Simulation summary

r2SCAN+rVV10 with HSE06 band edges predicts that an antiperovskite Ti3InN(100) contact to cubic GaP(110) (remark: this method failed a lab check: a barrier's change between two metals on one substrate) has an n-type SBH of 1.27 eV and a p-type SBH of 0.94 eV.
r2SCAN+rVV10 with HSE06 band edges predicts that the fluorite-type CaF2(111)–Pt(111) interface has an n-type SBH of 5.02 eV.